First-principles data

With TM, we obtain for the Cr4Fe(100) surface (space group C2/m, No. 12) (11.5-Å-thick slab) a mean density of states in a window of roughly ±0.2 eV centred on E_F of 0.988 states/eV per atom, a degree of spin polarisation around E_F of 27.66 % and a largest local magnetic moment (spin contribution) of 1.768 μB.
Calculations on a neutral Nb-site vacancy (site 1 of 4) in TaNb2CN2 (space group P3m1, No. 156) (relative to the pure elements, supercell of 48 atoms) with PET-OMat-S (machine-learned potential) yield an E_form of 3.2 eV.
With DFT-PBEsol, we obtain for BaAuO2 (space group P6_3/mmc, No. 194) a V/N of 23 Å3/atom.
With DFT-PBEsol, we obtain for a neutral Zn vacancy (next to 1 S, 1 Se and 2 Te) in Zn8SSeTe6 (space group Pmm2) (32-atom cell) a theoretical max. energy gap near E_F of 1.240 eV and a theoretical HOMO-LUMO gap of 0.000 eV.
With BEEF-vdW, we obtain for the (001) surface of Ir2NiO6 (space group P42/mnm) (18.5 Å film) a mean density of states in a window of roughly ±0.2 eV centred on E_F of 0.557 states/eV per atom, a degree of spin polarisation around E_F of 7.15 % and a largest local magnetic moment (spin contribution) of 1.310 μB.
Calculations on a neutral Fe vacancy (next to 7 Al and 5 Fe) in Fe3Al4 (space group C2/m) (42-atom cell) with DFT-PBEsol yield a mean density of states in a window of roughly ±0.4 eV centred on E_F of 0.626 states/eV per atom, a degree of spin polarisation around E_F of -24.01 %, a total spin moment m_s of the cell of 25.53 μB and a largest local magnetic moment (spin contribution) of 1.926 μB.
Calculations on Cd substituting for Ga in UGa3 (space group Pm-3m, No. 221) (1 out of 24) with rMS-RPBEl yield a mean density of states in a window of roughly ±0.4 eV centred on E_F of 1.072 states/eV per atom, a total spin moment m_s of the cell of 0.000 μB and a largest local magnetic moment (spin contribution) of 2.182 μB.
Calculations on Cs2CuMnI2Cl4 (space group Fmmm, No. 69) with r2SCAN+rVV10 (remark: doubtful: the cell and its end members may not have kept one structure) yield a mixing enthalpy with respect to I4/mmm Cs2CuMnCl6 and I4/mmm Cs2CuMnI6 of 30.37 meV/atom.
Calculations on Co substituting for Pt in PtCu3 (space group Pm-3m) (1 in 8) with DFT-r2SCAN yield a mean density of states in a window of roughly ±0.4 eV centred on E_F of 0.427 states/eV per atom, a degree of spin polarisation around E_F of -9.54 % and a largest local magnetic moment (spin contribution) of 1.936 μB.
With r2SCAN+D3(BJ), we obtain for a neutral O-site vacancy (next to 1 Hf) in ordered La2Hf0.5Zr0.5O5 (space group Amm2, No. 38) (relative to the pure elements, supercell of 48 atoms) an E_form of 6.9 eV.
Calculations on Cd2SnSiP4 (space group I-4) with SevenNet-l3i5 (machine-learned potential) yield a V/N of 24 Å3/atom.
Calculations on a neutral Ge interstitial in Ca2PdCu4Ge3 (space group P-4m2, No. 115) (relative to the pure elements, supercell of 30 atoms) with vdW-DF2 (remark: doubtful: it includes the strain energy of another functional's geometry) yield an E_form of 3.2 eV.
Calculations on CoPt7 (space group Fm-3m, No. 225) with DFT-PBEsol yield a theoretical electronic band gap of 0.0 eV.
With DFT-HSE06, we obtain for the HfNb2Mo8(001) surface (space group C2/m, No. 12) (13.7-Å-thick slab) a theoretical electronic band gap of 0.0 eV.
Calculations on the (10-10) surface of wurtzite CdTe (space group P63mc) (15.8 Å film) with vdW-DF-cx (remark: doubtful: it includes the strain energy of another functional's geometry) yield a surface energy of 0.3 J/m².
Calculations on the trirutile WV2O6(100) surface (4.6-Å-thick slab) with HSE12s yield a theoretical electronic band gap of 2.9 eV.
With DFT-r2SCAN, we obtain for a neutral Ti-site vacancy in TiRuO3 (space group R-3, No. 148) (periodic cell with 40 atoms) a total spin moment m_s of the cell of 2 μB and a largest local magnetic moment (spin contribution) of 0.728 μB.
With r2SCAN+D3(BJ), we obtain for Ta4MoS10 (space group R3m, No. 160) a formation energy of -1.2 eV atom⁻¹.
Calculations on Li4Al2Ga2Te5Se3 (space group P1) with MS1 (remark: doubtful: it includes the strain energy of another functional's geometry) yield a formation energy of -0.9 eV atom⁻¹.
With DFT (LDA), we obtain for the RuAl3(001) surface (space group P4_2/mnm, No. 136) (9.8-Å-thick slab) a workfunction of 3.9 eV.
With MACE-MPA-0 (machine-learned potential), we obtain for Sc2Co3RhSn2 (space group Fmmm, No. 69) a V/N of 15 Å3/atom.
Calculations on LaNiCuGa (space group R3m, No. 160) with DFT-r2SCAN yield a V/N of 19 Å3/atom.
Calculations on a sheet of Hf2ZrS2Se4 (space group C2/m) (1 layer) with rVV10 yield a cleavage energy of 0.4 J/m².
With LAK, we obtain for the Al2BAs3(010) surface (space group Imm2, No. 44) (22.8-Å-thick slab) an E_vac − E_CBM of 3.8 eV.
Calculations on ordered Cs0.25Rb0.75AuO (space group Imm2, No. 44) with DFT-r2SCAN yield an isotropic shear modulus μ (Hill approximation) of 11.94 GPa, a Young's modulus (Voigt–Reuss–Hill average) of 31.51 GPa, a mixing enthalpy with respect to I4/mmm RbAuO and I4/mmm CsAuO of 5.823 meV/atom, a Poisson's ratio (Hill) of 0.320, a polycrystalline longitudinal sound velocity of 2.555 km/s and a transverse acoustic velocity v_T in polycrystalline form of 1.315 km/s.
With vdW-DF, we obtain for neutral W on the Nb site in TaNb2WSe8 (space group Imm2, No. 44) (periodic cell with 24 atoms) (remark: doubtful: the cell's symmetry or starting geometry may have kept it from a lower structure) a mean density of states in a window of roughly ±0.4 eV centred on E_F of 0.541 states/eV per atom.
With SOGGA11, we obtain for Au substituting for Mo in monoclinic ZnMoO4 (1 out of 4) a total spin moment m_s of the cell of 1 μB and a largest local magnetic moment (spin contribution) of 0.252 μB.
Calculations on P substituting for O (site 1 of 3) in Ba2Hf3O8 (space group C2/m) (1 in 16) with PBEsol+SOC yield a total spin moment m_s of the cell of 0.998 μB, a largest local magnetic moment (spin contribution) of 0.311 μB and a largest single-atom μ_orb (magnitude) of 0.004 μB.
With GAM, we obtain for Ni substituting for Au in LaAu2ZnAl2 (space group C2/m, No. 12) (1 out of 8) a mean density of states in a window of roughly ±0.4 eV centred on E_F of 0.580 states/eV per atom.
With WC, we obtain for the Au2Ag(100) surface (space group Cmcm, No. 63) (4.1-Å-thick slab) (remark: doubtful) a mean density of states in a window of roughly ±0.2 eV centred on E_F of 0.289 states/eV per atom.
With DFT-HSE06, we obtain for the Mo3Ge2Si4(001) surface (space group I4/mmm, No. 139) (11.9-Å-thick slab) a mean density of states in a window of roughly ±0.2 eV centred on E_F of 0.190 states/eV per atom.
With DFT-PBEsol, we obtain for Fe3Ga2 (space group R-3m) (remark: without LO-TO splitting) a highest phonon wavenumber at q = 0 (without LO–TO splitting) of 316 1/cm.